Computed values

1. ScHfP2 (I41/amd), Zr substituting for Hf, 1 in 8: HSE06 DOS within ~0.4 eV of EF 0.267 states/eV per atom
2. ScZrRuAg (P4mm), (110) facet, thickness t = 4.5 Å: PET-OMat-S (machine-learned potential) surface formation energy 1.24 J m-2
3. CaPdAu (C2/m), Cd_Au, 1/12 substitution: r2SCAN DOS within ~0.4 eV of EF 0.345 states/eV per atom
4. LaYAgZn (F-43m), (110) facet, thickness t = 7.7 Å: HSEsol calculated VBM–CBM gap 0.00 eV